DFT results

We ran r2SCAN on a (11-20) slab of TiTaNbC3 (#156) (slab thickness = 9.3 Å) and found that its surface formation energy is 3.54 J m-2. We ran PBE on a (10-11) slab of Sc2O3 (#167) (slab thickness = 8.9 Å) and found that its surface formation energy is 1.65 J m-2.